Relaxed structures from a DFT study of MoHCp(CO)3 adsorbed on Mo(110) precovered with 1.7 (Cp) per nm²

They can include metastable forms and reference structures, such as a clean host or a free molecule. Learned potentials proposed many of the starting structures, and made any amorphous part.

A slab (C23H21Mo101O3), relaxed in rev-vdW-DF2 with the first 50 atoms held:
148
Lattice="13.6343 0 0 -4.5448 12.8545 0 0 0 25" pbc="T T F"
Mo 0 0 6
Mo 2.727 0 6
Mo 5.454 0 6
Mo 8.181 0 6
Mo 10.907 0 6
Mo -0.909 2.571 6
Mo 1.818 2.571 6
Mo 4.545 2.571 6
Mo 7.272 2.571 6
Mo 9.998 2.571 6
Mo -1.818 5.142 6
Mo 0.909 5.142 6
Mo 3.636 5.142 6
Mo 6.363 5.142 6
Mo 9.089 5.142 6
Mo -2.727 7.713 6
Mo 0 7.713 6
Mo 2.727 7.713 6
Mo 5.454 7.713 6
Mo 8.181 7.713 6
Mo -3.636 10.284 6
Mo -0.909 10.284 6
Mo 1.818 10.284 6
Mo 4.545 10.284 6
Mo 7.272 10.284 6
Mo 0.909 1.286 8.226
Mo 3.636 1.286 8.226
Mo 6.363 1.286 8.226
Mo 9.089 1.286 8.226
Mo 11.816 1.286 8.226
Mo 0 3.856 8.226
Mo 2.727 3.856 8.226
Mo 5.454 3.856 8.226
Mo 8.181 3.856 8.226
Mo 10.907 3.856 8.226
Mo -0.909 6.427 8.226
Mo 1.818 6.427 8.226
Mo 4.545 6.427 8.226
Mo 7.272 6.427 8.226
Mo 9.999 6.427 8.226
Mo -1.818 8.998 8.226
Mo 0.909 8.998 8.226
Mo 3.636 8.998 8.226
Mo 6.363 8.998 8.226
Mo 9.089 8.998 8.226
Mo -2.727 11.569 8.226
Mo 0 11.569 8.226
Mo 2.727 11.569 8.226
Mo 5.454 11.569 8.226
Mo 8.181 11.569 8.226
Mo 0.017 0.018 10.447
Mo 8.182 0.015 10.439
Mo 4.543 2.536 10.436
Mo 1.821 2.575 10.404
Mo 6.324 5.117 10.424
Mo 11.791 5.145 10.45
Mo 0.009 7.728 10.444
Mo 8.198 7.744 10.411
Mo -3.607 10.304 10.446
Mo -0.903 10.296 10.441
Mo 1.827 10.288 10.433
Mo 7.291 10.284 10.425
Mo 0.921 12.841 10.42
Mo 2.742 0 10.457
Mo -0.904 2.576 10.467
Mo 7.278 2.577 10.469
Mo 10.006 2.57 10.479
Mo 0.886 5.147 10.472
Mo 3.611 5.14 10.451
Mo 9.088 5.125 10.473
Mo -2.716 7.703 10.465
Mo 2.742 7.691 10.473
Mo 5.461 7.709 10.509
Mo 4.565 10.279 10.47
Mo 6.385 12.84 10.468
Mo -0.01 3.834 12.541
Mo 7.335 6.386 12.53
Mo 9.106 8.966 12.543
Mo 5.44 11.572 12.547
Mo 0.896 1.256 12.608
Mo 9.128 1.277 12.562
Mo 3.629 1.351 12.557
Mo 5.464 3.846 12.588
Mo 2.77 3.852 12.563
Mo 10.866 3.855 12.588
Mo 0.875 8.941 12.599
Mo -1.734 9.022 12.647
Mo 3.583 9.066 12.637
Mo 0.011 11.6 12.647
Mo 6.356 1.213 12.665
Mo 11.858 1.272 12.725
Mo 8.171 3.778 12.713
Mo -0.957 6.384 12.675
Mo 1.773 6.444 12.717
Mo 10.005 6.404 12.68
Mo 8.177 11.514 12.666
Mo -2.723 11.596 12.663
Mo 2.733 11.578 12.651
Mo 4.537 6.392 12.817
Mo 6.373 8.963 12.751
H 3.056 5.508 13.806
C 6.184 5.378 14.066
C 7.905 7.836 14.068
C 4.76 8.262 14.292
O 6.594 4.107 14.364
O 9.242 7.858 14.357
C 1.038 0.099 14.645
C 4.79 0.707 14.628
C 0.963 7.75 14.646
C -0.231 8.672 14.626
C -0.191 0.974 14.66
C -1.425 7.804 14.712
C -3.992 11.558 14.745
C 12.285 0.057 14.755
C 0.423 6.378 14.773
O 3.776 8.978 14.755
C 1.487 11.588 14.758
C 0.108 12.099 14.788
C 2.398 12.736 14.806
C 6.171 1.104 14.859
H 3.97 1.399 14.9
C -1.011 6.439 14.923
C 8.211 11.556 14.917
Mo 6.278 7.157 15.037
H -2.396 8.154 15.079
H -3.384 10.739 15.14
H 11.318 0.366 15.164
H 0.996 5.553 15.201
H 1.849 8.048 15.215
H -0.193 9.57 15.248
H 1.773 10.626 15.188
H 3.416 12.666 15.193
H 1.891 0.408 15.257
H -0.172 1.881 15.271
H 6.495 2.044 15.304
H -1.624 5.664 15.378
H 7.637 10.738 15.351
H -0.657 11.663 15.437
H 8.198 5.629 16.82
H 5.605 4.886 16.938
C 7.348 6.297 16.946
C 5.977 5.906 17.001
C 7.402 7.719 17.022
H 8.305 8.322 16.982
C 5.185 7.085 17.122
C 6.066 8.207 17.135
H 4.1 7.131 17.16
H 5.762 9.25 17.188

A slab (C23H21Mo101O3), relaxed in rev-vdW-DF2 with the first 50 atoms held:
148
Lattice="13.6343 0 0 -4.5448 12.8545 0 0 0 25" pbc="T T F"
Mo 0 0 6
Mo 2.727 0 6
Mo 5.454 0 6
Mo 8.181 0 6
Mo 10.907 0 6
Mo -0.909 2.571 6
Mo 1.818 2.571 6
Mo 4.545 2.571 6
Mo 7.272 2.571 6
Mo 9.998 2.571 6
Mo -1.818 5.142 6
Mo 0.909 5.142 6
Mo 3.636 5.142 6
Mo 6.363 5.142 6
Mo 9.089 5.142 6
Mo -2.727 7.713 6
Mo 0 7.713 6
Mo 2.727 7.713 6
Mo 5.454 7.713 6
Mo 8.181 7.713 6
Mo -3.636 10.284 6
Mo -0.909 10.284 6
Mo 1.818 10.284 6
Mo 4.545 10.284 6
Mo 7.272 10.284 6
Mo 0.909 1.286 8.226
Mo 3.636 1.286 8.226
Mo 6.363 1.286 8.226
Mo 9.089 1.286 8.226
Mo 11.816 1.286 8.226
Mo 0 3.856 8.226
Mo 2.727 3.856 8.226
Mo 5.454 3.856 8.226
Mo 8.181 3.856 8.226
Mo 10.907 3.856 8.226
Mo -0.909 6.427 8.226
Mo 1.818 6.427 8.226
Mo 4.545 6.427 8.226
Mo 7.272 6.427 8.226
Mo 9.999 6.427 8.226
Mo -1.818 8.998 8.226
Mo 0.909 8.998 8.226
Mo 3.636 8.998 8.226
Mo 6.363 8.998 8.226
Mo 9.089 8.998 8.226
Mo -2.727 11.569 8.226
Mo 0 11.569 8.226
Mo 2.727 11.569 8.226
Mo 5.454 11.569 8.226
Mo 8.181 11.569 8.226
Mo 5.459 0.007 10.438
Mo 4.521 2.557 10.435
Mo 7.291 2.569 10.448
Mo 12.708 2.572 10.417
Mo 0.899 5.122 10.45
Mo 6.333 5.109 10.405
Mo 8.205 7.754 10.413
Mo -3.639 10.326 10.437
Mo -0.912 10.276 10.434
Mo 7.279 10.29 10.446
Mo 3.642 12.847 10.441
Mo 6.353 12.843 10.445
Mo 13.621 0.025 10.462
Mo 1.823 2.548 10.465
Mo 10.001 2.583 10.479
Mo 3.607 5.134 10.455
Mo 9.09 5.147 10.452
Mo 11.793 5.148 10.469
Mo -2.715 7.716 10.482
Mo 0.022 7.695 10.476
Mo 2.75 7.697 10.452
Mo 5.46 7.71 10.504
Mo 1.807 10.277 10.465
Mo 4.551 10.272 10.456
Mo -1.799 12.843 10.456
Mo 0.958 1.268 12.547
Mo 7.334 6.373 12.528
Mo -1.783 9.021 12.54
Mo -2.751 11.574 12.539
Mo 6.343 1.214 12.569
Mo 0.026 3.886 12.58
Mo 5.43 3.871 12.565
Mo 10.83 3.939 12.57
Mo 0.88 8.987 12.555
Mo 9.085 9.043 12.621
Mo 3.558 9.09 12.627
Mo 5.483 11.634 12.599
Mo 3.674 1.282 12.701
Mo 9.125 1.287 12.673
Mo 11.849 1.342 12.665
Mo 2.713 3.839 12.686
Mo 8.18 3.791 12.69
Mo -0.918 6.374 12.721
Mo 1.856 6.44 12.701
Mo 4.583 6.412 12.685
Mo 10.056 6.469 12.722
Mo -0.033 11.535 12.699
Mo 2.692 11.609 12.653
Mo 8.151 11.56 12.683
Mo 6.354 8.969 12.779
C 6.28 5.287 14.052
C 7.889 7.785 14.053
C 5.004 8.815 14.35
O 6.668 4.024 14.359
O 9.216 7.832 14.374
H 4.463 6.785 14.528
C 6.475 0.145 14.634
C 5.239 1.007 14.626
C 1.064 4.097 14.646
C 6.687 11.886 14.637
C 5.418 12.701 14.646
C 10.394 1.266 14.731
C -0.169 4.96 14.653
C 1.459 11.597 14.749
C 7.805 12.846 14.744
C 4.09 0.082 14.76
C 2.217 5.02 14.762
C 0.303 6.357 14.775
O 3.904 9.252 14.806
C 11.828 1.325 14.91
C 1.737 6.37 14.944
C 0.031 11.589 14.948
Mo 6.217 7.094 15.038
H 9.756 2.057 15.14
H 2.089 10.787 15.133
H 8.785 12.568 15.14
H 3.124 0.389 15.169
H 7.316 0.478 15.249
H 5.265 1.946 15.188
H 1.058 3.174 15.235
H -1.038 4.634 15.234
H 3.192 4.711 15.152
H -0.318 7.155 15.194
H 6.713 10.959 15.216
H 4.603 12.348 15.287
H 12.361 2.147 15.386
H 2.309 7.185 15.386
H -0.53 10.786 15.42
H 8.415 5.816 16.604
C 7.498 6.364 16.809
H 8.196 8.497 16.841
H 5.947 4.746 16.907
C 7.379 7.785 16.93
C 6.193 5.803 16.961
C 5.276 6.876 17.182
C 6.008 8.096 17.167
H 4.201 6.781 17.319
H 5.584 9.091 17.28

A slab (C23H21Mo101O3), relaxed in rev-vdW-DF2 with the first 50 atoms held:
148
Lattice="13.6343 0 0 -4.5448 12.8545 0 0 0 25" pbc="T T F"
Mo 0 0 6
Mo 2.727 0 6
Mo 5.454 0 6
Mo 8.181 0 6
Mo 10.907 0 6
Mo -0.909 2.571 6
Mo 1.818 2.571 6
Mo 4.545 2.571 6
Mo 7.272 2.571 6
Mo 9.998 2.571 6
Mo -1.818 5.142 6
Mo 0.909 5.142 6
Mo 3.636 5.142 6
Mo 6.363 5.142 6
Mo 9.089 5.142 6
Mo -2.727 7.713 6
Mo 0 7.713 6
Mo 2.727 7.713 6
Mo 5.454 7.713 6
Mo 8.181 7.713 6
Mo -3.636 10.284 6
Mo -0.909 10.284 6
Mo 1.818 10.284 6
Mo 4.545 10.284 6
Mo 7.272 10.284 6
Mo 0.909 1.286 8.226
Mo 3.636 1.286 8.226
Mo 6.363 1.286 8.226
Mo 9.089 1.286 8.226
Mo 11.816 1.286 8.226
Mo 0 3.856 8.226
Mo 2.727 3.856 8.226
Mo 5.454 3.856 8.226
Mo 8.181 3.856 8.226
Mo 10.907 3.856 8.226
Mo -0.909 6.427 8.226
Mo 1.818 6.427 8.226
Mo 4.545 6.427 8.226
Mo 7.272 6.427 8.226
Mo 9.999 6.427 8.226
Mo -1.818 8.998 8.226
Mo 0.909 8.998 8.226
Mo 3.636 8.998 8.226
Mo 6.363 8.998 8.226
Mo 9.089 8.998 8.226
Mo -2.727 11.569 8.226
Mo 0 11.569 8.226
Mo 2.727 11.569 8.226
Mo 5.454 11.569 8.226
Mo 8.181 11.569 8.226
Mo 4.522 2.56 10.408
Mo 6.331 5.112 10.407
Mo 0.013 7.721 10.443
Mo 8.197 7.751 10.412
Mo -3.612 10.288 10.414
Mo -0.901 10.29 10.444
Mo 1.82 10.3 10.434
Mo -1.835 12.844 10.442
Mo 3.642 12.831 10.423
Mo 5.441 0.015 10.454
Mo 10.883 0.002 10.456
Mo -0.892 2.582 10.453
Mo 1.824 2.56 10.451
Mo 7.291 2.558 10.49
Mo 10.004 2.581 10.496
Mo 3.603 5.144 10.457
Mo 9.089 5.136 10.471
Mo 11.785 5.145 10.467
Mo 0.887 5.155 10.464
Mo -2.721 7.703 10.492
Mo 2.738 7.71 10.481
Mo 5.461 7.708 10.493
Mo 4.572 10.258 10.454
Mo 7.294 10.29 10.453
Mo 9.076 12.852 10.461
Mo 6.382 1.243 12.533
Mo 0.033 3.847 12.533
Mo 2.72 3.887 12.546
Mo 7.29 6.382 12.535
Mo 2.688 11.602 12.54
Mo 5.415 3.864 12.582
Mo 10.819 3.851 12.631
Mo -1.747 9 12.633
Mo 0.878 8.987 12.612
Mo 9.095 9.028 12.605
Mo 3.597 9.117 12.61
Mo 8.169 11.531 12.578
Mo -2.704 11.597 12.601
Mo 5.495 11.636 12.621
Mo 0.946 1.264 12.693
Mo 3.659 1.325 12.679
Mo 11.892 1.329 12.658
Mo 8.138 3.811 12.708
Mo -0.931 6.381 12.697
Mo 9.988 6.425 12.672
Mo 1.824 6.481 12.725
Mo -0.055 11.607 12.666
Mo 9.028 1.25 12.774
Mo 4.511 6.391 12.756
Mo 6.359 8.995 12.788
C 6.214 5.318 14.059
C 7.872 7.795 14.06
O 6.615 4.057 14.379
O 9.198 7.826 14.377
C 5.033 8.922 14.366
C 6.78 12.612 14.547
H 4.32 6.825 14.556
C 1.03 7.822 14.646
C -0.185 8.715 14.642
C 5.264 12.736 14.64
C -2.863 12.771 14.647
C 10.777 2.043 14.711
C -1.363 7.817 14.735
C -1.654 11.875 14.653
C -0.476 12.772 14.748
C 11.886 1.1 14.803
C 2.194 1.305 14.752
C 0.525 6.436 14.771
O 3.923 9.351 14.801
C 3.628 1.277 14.931
C 9.499 1.314 14.871
C -0.91 6.462 14.941
Mo 6.186 7.141 15.032
H 7.277 11.749 15.02
H 10.873 3.075 15.089
H -2.338 8.141 15.116
H 0.493 12.445 15.138
H 1.602 2.129 15.161
H 1.125 5.625 15.193
H 1.913 8.142 15.209
H 4.676 11.985 15.183
H -3.724 12.467 15.249
H -0.15 9.609 15.271
H -1.694 10.978 15.278
H 12.774 1.271 15.413
H 4.217 2.071 15.386
H -1.495 5.679 15.418
H 8.739 1.642 15.583
H 8.439 5.98 16.61
C 7.492 6.477 16.811
H 8.066 8.648 16.839
H 6.035 4.775 16.896
C 7.292 7.889 16.926
C 6.223 5.844 16.959
C 5.245 6.862 17.175
C 5.904 8.123 17.158
H 4.176 6.705 17.298
H 5.422 9.091 17.267

A slab (C23H21Mo101O3), relaxed in rev-vdW-DF2 with the first 50 atoms held:
148
Lattice="13.6343 0 0 -4.5448 12.8545 0 0 0 25" pbc="T T F"
Mo 0 0 6
Mo 2.727 0 6
Mo 5.454 0 6
Mo 8.181 0 6
Mo 10.907 0 6
Mo -0.909 2.571 6
Mo 1.818 2.571 6
Mo 4.545 2.571 6
Mo 7.272 2.571 6
Mo 9.998 2.571 6
Mo -1.818 5.142 6
Mo 0.909 5.142 6
Mo 3.636 5.142 6
Mo 6.363 5.142 6
Mo 9.089 5.142 6
Mo -2.727 7.713 6
Mo 0 7.713 6
Mo 2.727 7.713 6
Mo 5.454 7.713 6
Mo 8.181 7.713 6
Mo -3.636 10.284 6
Mo -0.909 10.284 6
Mo 1.818 10.284 6
Mo 4.545 10.284 6
Mo 7.272 10.284 6
Mo 0.909 1.286 8.226
Mo 3.636 1.286 8.226
Mo 6.363 1.286 8.226
Mo 9.089 1.286 8.226
Mo 11.816 1.286 8.226
Mo 0 3.856 8.226
Mo 2.727 3.856 8.226
Mo 5.454 3.856 8.226
Mo 8.181 3.856 8.226
Mo 10.907 3.856 8.226
Mo -0.909 6.427 8.226
Mo 1.818 6.427 8.226
Mo 4.545 6.427 8.226
Mo 7.272 6.427 8.226
Mo 9.999 6.427 8.226
Mo -1.818 8.998 8.226
Mo 0.909 8.998 8.226
Mo 3.636 8.998 8.226
Mo 6.363 8.998 8.226
Mo 9.089 8.998 8.226
Mo -2.727 11.569 8.226
Mo 0 11.569 8.226
Mo 2.727 11.569 8.226
Mo 5.454 11.569 8.226
Mo 8.181 11.569 8.226
Mo 5.462 0.016 10.443
Mo 12.709 2.568 10.415
Mo 0.897 5.12 10.442
Mo 6.328 5.115 10.416
Mo 2.741 7.699 10.434
Mo 8.194 7.758 10.42
Mo -3.637 10.322 10.437
Mo -0.912 10.281 10.43
Mo 7.278 10.289 10.44
Mo 3.642 12.847 10.436
Mo 6.357 12.836 10.438
Mo -0.008 0.026 10.464
Mo 1.827 2.55 10.47
Mo 4.532 2.569 10.458
Mo 7.298 2.571 10.451
Mo 10.012 2.571 10.473
Mo 3.611 5.136 10.463
Mo 11.794 5.145 10.464
Mo 9.094 5.152 10.456
Mo -2.717 7.713 10.483
Mo 0.016 7.693 10.469
Mo 5.455 7.718 10.499
Mo 1.806 10.28 10.462
Mo 4.553 10.271 10.452
Mo -1.796 12.847 10.459
Mo 7.305 6.332 12.522
Mo -1.778 9.03 12.542
Mo 0.869 8.979 12.54
Mo -2.75 11.573 12.542
Mo 6.36 1.233 12.573
Mo 0.954 1.265 12.55
Mo 0.016 3.878 12.576
Mo 5.444 3.892 12.599
Mo 10.842 3.921 12.57
Mo 9.101 9.037 12.617
Mo 3.552 9.074 12.641
Mo 2.688 11.604 12.65
Mo 5.473 11.595 12.583
Mo 9.151 1.243 12.673
Mo 3.675 1.279 12.705
Mo 11.849 1.308 12.674
Mo 2.743 3.842 12.675
Mo 8.23 3.756 12.673
Mo -0.931 6.371 12.72
Mo 1.826 6.428 12.692
Mo 4.482 6.476 12.697
Mo 10.073 6.475 12.715
Mo -0.029 11.538 12.701
Mo 8.148 11.535 12.674
Mo 6.396 8.942 12.793
C 6.818 5.104 14.08
C 7.869 7.787 14.059
C 4.807 8.267 14.229
O 6.798 3.843 14.43
H 4.852 5.836 14.431
O 9.206 7.801 14.351
C 6.48 0.155 14.632
C 5.234 0.999 14.629
C 6.628 11.791 14.634
C 5.384 12.639 14.645
C 10.39 1.193 14.74
C 0.974 4.078 14.662
C -0.222 4.977 14.66
C 1.481 11.599 14.738
C 7.77 12.727 14.741
C 4.096 0.062 14.764
C 2.155 4.957 14.768
C 0.295 6.359 14.779
O 3.837 8.971 14.753
C 11.825 1.219 14.918
C 1.732 6.322 14.942
C 0.052 11.575 14.945
Mo 6.249 6.983 15.027
H 3.124 4.609 15.14
H 2.117 10.792 15.121
H 8.744 12.426 15.138
H 3.128 0.359 15.176
H 5.247 1.935 15.194
H 9.769 1.994 15.155
H 0.944 3.145 15.235
H -1.116 4.682 15.219
H -0.298 7.179 15.198
H 6.628 10.866 15.22
H 7.315 0.496 15.25
H 4.553 12.299 15.27
H 12.375 2.018 15.414
H 2.336 7.127 15.363
H -0.497 10.766 15.422
H 8.569 6.26 16.772
C 7.547 6.607 16.903
C 7.13 7.973 16.946
H 7.784 8.838 16.87
H 6.361 4.701 16.995
C 6.381 5.788 17.009
C 5.249 6.651 17.128
C 5.712 7.996 17.084
H 5.082 8.882 17.105
H 4.21 6.338 17.207

A slab (C23H21Mo101O3), relaxed in rev-vdW-DF2 with the first 50 atoms held:
148
Lattice="13.6343 0 0 -4.5448 12.8545 0 0 0 25" pbc="T T F"
Mo 0 0 6
Mo 2.727 0 6
Mo 5.454 0 6
Mo 8.181 0 6
Mo 10.907 0 6
Mo -0.909 2.571 6
Mo 1.818 2.571 6
Mo 4.545 2.571 6
Mo 7.272 2.571 6
Mo 9.998 2.571 6
Mo -1.818 5.142 6
Mo 0.909 5.142 6
Mo 3.636 5.142 6
Mo 6.363 5.142 6
Mo 9.089 5.142 6
Mo -2.727 7.713 6
Mo 0 7.713 6
Mo 2.727 7.713 6
Mo 5.454 7.713 6
Mo 8.181 7.713 6
Mo -3.636 10.284 6
Mo -0.909 10.284 6
Mo 1.818 10.284 6
Mo 4.545 10.284 6
Mo 7.272 10.284 6
Mo 0.909 1.286 8.226
Mo 3.636 1.286 8.226
Mo 6.363 1.286 8.226
Mo 9.089 1.286 8.226
Mo 11.816 1.286 8.226
Mo 0 3.856 8.226
Mo 2.727 3.856 8.226
Mo 5.454 3.856 8.226
Mo 8.181 3.856 8.226
Mo 10.907 3.856 8.226
Mo -0.909 6.427 8.226
Mo 1.818 6.427 8.226
Mo 4.545 6.427 8.226
Mo 7.272 6.427 8.226
Mo 9.999 6.427 8.226
Mo -1.818 8.998 8.226
Mo 0.909 8.998 8.226
Mo 3.636 8.998 8.226
Mo 6.363 8.998 8.226
Mo 9.089 8.998 8.226
Mo -2.727 11.569 8.226
Mo 0 11.569 8.226
Mo 2.727 11.569 8.226
Mo 5.454 11.569 8.226
Mo 8.181 11.569 8.226
Mo 4.525 2.563 10.41
Mo 6.346 5.111 10.424
Mo -1.822 5.158 10.428
Mo 0.02 7.726 10.438
Mo 8.191 7.745 10.416
Mo -3.611 10.286 10.408
Mo -0.901 10.292 10.442
Mo 1.823 10.297 10.428
Mo -1.836 12.847 10.442
Mo 3.633 12.83 10.4
Mo 5.436 0.012 10.459
Mo 10.903 0.001 10.469
Mo 13.613 0.01 10.472
Mo -0.895 2.583 10.468
Mo 1.826 2.558 10.455
Mo 7.263 2.571 10.466
Mo 9.998 2.584 10.472
Mo 3.611 5.139 10.464
Mo 9.094 5.138 10.473
Mo 0.895 5.151 10.471
Mo -2.721 7.705 10.483
Mo 2.745 7.709 10.478
Mo 5.467 7.7 10.503
Mo 4.589 10.273 10.487
Mo 7.298 10.287 10.456
Mo 6.375 1.246 12.516
Mo 0.037 3.836 12.546
Mo 2.725 3.879 12.546
Mo 7.309 6.362 12.549
Mo 2.709 11.586 12.533
Mo 9.057 1.25 12.56
Mo 10.849 3.85 12.611
Mo 5.457 3.855 12.593
Mo 9.991 6.43 12.631
Mo -1.746 9.001 12.628
Mo 0.881 8.987 12.61
Mo 9.116 9.028 12.608
Mo 3.588 9.101 12.616
Mo 8.181 11.535 12.561
Mo -2.706 11.587 12.602
Mo 5.495 11.605 12.61
Mo 0.909 1.241 12.713
Mo 3.653 1.324 12.676
Mo -0.919 6.393 12.673
Mo 1.823 6.472 12.726
Mo -0.052 11.602 12.669
Mo 11.849 1.333 12.799
Mo 4.526 6.382 12.761
Mo 6.376 9.004 12.822
Mo 8.237 3.725 12.901
C 6.22 5.31 14.076
C 7.864 7.811 14.061
O 6.61 4.057 14.438
O 9.19 7.828 14.377
C 5.036 8.929 14.375
H 4.327 6.83 14.561
C 1.022 7.81 14.648
C -0.185 8.712 14.64
C -1.643 11.876 14.646
C -2.858 12.77 14.635
C 9.938 0.973 14.669
C 2.199 1.304 14.747
C 9.011 2.165 14.673
C 11.302 2.891 14.688
C 9.869 3.383 14.689
C -1.371 7.825 14.719
C -0.468 12.773 14.746
C 0.505 6.428 14.761
O 3.917 9.338 14.802
C 3.631 1.279 14.925
C 11.317 1.439 14.905
C -0.933 6.463 14.915
Mo 6.179 7.137 15.039
H -2.346 8.154 15.095
H 9.605 0.047 15.155
H 1.6 2.123 15.158
H 12.071 3.498 15.177
H 1.096 5.611 15.188
H 1.903 8.12 15.216
H 0.496 12.447 15.15
H -3.722 12.466 15.234
H 8.121 2.123 15.31
H -0.145 9.606 15.27
H -1.685 10.979 15.271
H 4.22 2.075 15.379
H 9.636 4.196 15.387
H -1.528 5.69 15.398
H 11.976 0.965 15.636
H 8.372 5.892 16.658
C 7.447 6.436 16.836
H 8.126 8.576 16.842
H 5.908 4.807 16.93
C 7.316 7.857 16.935
C 6.147 5.866 16.982
C 5.219 6.933 17.18
C 5.94 8.16 17.155
H 5.507 9.152 17.247
H 4.143 6.832 17.297
